Calculated properties

r2SCAN+SOC predicts that the (10-11) Rh3W surface (#194) (12.7-Å-thick slab) (remark: doubtful: it includes the strain energy of another functional's geometry) has a surface energy γ of 3.1 J/m². rMS-RPBEl gives YLuHf4C3N3 (P2/m) (remark: doubtful: it includes the strain energy of another functional's geometry) a formation energy from the elements of -1.3 eV atom⁻¹. DD-r2SCANH predicts that Ni_Li in ZrBa2Li2S5 (#12) (substituted fraction x = 1/6) has a computed largest gap near EF of 1.624 eV, a computed E_LUMO − E_HOMO of 1.624 eV, a total spin moment ms of the cell of 1 μ_B and a max. atomic spin moment ms of 0.993 μ_B. r2SCAN-L predicts that Re2WNi12 (I4/m) has a near-Fermi-level density of states (DOS, window half-width ≈ 0.4 eV) of 0.940 states/eV per atom. r2SCAN predicts that Hf4C3S (#194) has a near-Fermi-level density of states (DOS, window half-width ≈ 0.4 eV) of 0.266 states/eV per atom. PET-OMat-S (machine-learned potential) predicts that a neutral P vacancy (site 3 of 6) in In2Ga2P3As (R3m) (48-atom cell, from the pure elements) has a formation energy E_f of 2.4 eV. LDA predicts that the (001) facet of ullmannite (NiSbS) (5.9-Å-thick slab) (remark: doubtful: it includes the strain energy of another functional's geometry) has a surface energy γ of 0.8 J/m². HSE06 gives Vac_S× in PtY4Se2S (#10) (32-atom simulation cell, with respect to the elemental phases) (remark: doubtful: it includes the strain energy of another functional's geometry) a formation energy E_f of 4.8 eV. MACE-MPA-0 (machine-learned potential) gives Vac_Ti× in Co5RuTaTi (#25) (32-atom simulation cell, with respect to the elemental phases) a formation energy E_f of 3.6 eV. r2SCAN+rVV10 gives Ir4Ba3Ge4 (#121) a near-Fermi-level density of states (DOS, window half-width ≈ 0.4 eV) of 0.508 states/eV per atom. v2-sregTM gives Cr_V (site 2 of 2) in V3WTa2C6 (#2) (substituted fraction x = 1/6) a near-Fermi-level density of states (DOS, window half-width ≈ 0.4 eV) of 0.439 states/eV per atom, a spin polarisation near the Fermi level of 0.29 %, a total spin moment ms of the cell of 1.39 μ_B and a max. atomic spin moment ms of 1.888 μ_B. r2SCAN+D3(BJ)-ATM gives the (11-20) Ga2InB2P5 surface (#160) (3.6-Å-thick slab) an IP of 5.8 eV. BEEF-vdW gives the (110) Al4NiSc surface (#11) (11.4-Å-thick slab) (remark: doubtful: it includes the strain energy of another functional's geometry) a surface energy γ of 1.7 J/m². SevenNet-0 (machine-learned potential) predicts that Fe6Ga4Si3Ge5 (Amm2) has a highest phonon frequency at q = 0 for the cell used in the calculation of 336.6 1/cm and a ΔH_mix relative to Fe3Ga2Si4 (Cmcm) and Fe3Ga2Ge4 (Cmcm) of -2.168 meV per atom. PBEsol gives Ba_Sr× in ZnPtSrBa (#160) (28-atom simulation cell, with respect to the elemental phases) a formation energy E_f of 0.0 eV. r2SCAN gives the (110) Al2Rh3W surface (#123) (12.1-Å-thick slab) a vacuum work function of 4.7 eV. HSE06 gives a (110) thin film of SnPb3Se4 (≈12-Å-thick layer, film plane {100} in the underlying cubic frame, outermost Sn exchanged for Zn) a computed minimum vertical band gap of 1.072 eV. HSE06 gives the (010) surface of TlI3 (Pnma) (6.2 Å film) a computed minimum vertical band gap of 2.798 eV. PBEsol gives Vac_As× (4-fold site) in AuRh4La2As3 (#115) (30-atom simulation cell) a near-Fermi-level density of states (DOS, window half-width ≈ 0.4 eV) of 0.635 states/eV per atom. PBEsol gives Ru6V5Mg (#71) a bulk modulus B0 of 253 GPa. HISS predicts that a (010) thin film of CoFe3Mn (approximately 8 Å thick, indexed in the unit cell of the ordered structure) has a magnetization M of 2.9 μB per atom. r2SCAN gives Ag substituting for Pb (site 2 of 3) in Pb3TiO5 (P21) (8.33% Ag) a total spin moment ms of the cell of 1 μ_B and a max. atomic spin moment ms of 0.428 μ_B. HSE06 predicts that the (100) surface of MnCu4S5 (I-4) (4.0 Å film) (remark: doubtful: it includes the strain energy of another functional's geometry) has a surface energy γ of 0.3 J/m². HSE12s gives a (100) thin film of In4ScN5 (≈7-Å-thick layer, film plane {310} in the underlying cubic frame, outermost In exchanged for Y) an IP of 3.9 eV. SOGGA gives a neutral Rh-on-Sn antisite (4-fold site) in SrRh2Sn2 (P4/nmm) (30-atom cell, from the pure elements) (remark: doubtful: it includes the strain energy of another functional's geometry) a formation energy E_f of 1.8 eV. PBEsol gives LaAgCdP2 (P3m1) a computed largest gap near EF of 0.621 eV and a computed E_LUMO − E_HOMO of 0.621 eV. MEAM (force field) gives Pd3Co4 (#71) (remark: doubtful: it relaxed to a cell whose proportions differ from the given one's by over 8%) an atomic volume of 13 A^3/atom. r2SCAN gives the (001) NiLa2S surface (#63) (4.1-Å-thick slab) (remark: doubtful: it includes the strain energy of another functional's geometry) a surface energy γ of 1.0 J/m². PBEsol gives the (001) Ag4CaP2 surface (#136) (10.2-Å-thick slab) a near-Fermi-level density of states (DOS, window half-width ≈ 0.2 eV) of 0.169 states/eV per atom. PET-MAD-S 1.6 (machine-learned potential) predicts that the (110) SnCuAg surface (#216) (6.4-Å-thick slab) has a surface energy γ of 0.9 J/m². TASK gives a neutral Cu interstitial in K2YSbS4 (P2/m) (32-atom cell) a total spin moment ms of the cell of 1 μ_B and a max. atomic spin moment ms of 0.250 μ_B. r2SCAN gives CuNi2Co7 (#156) a lattice parameter along the a axis of 2.471 Å and a cell length c of 20.29 Å.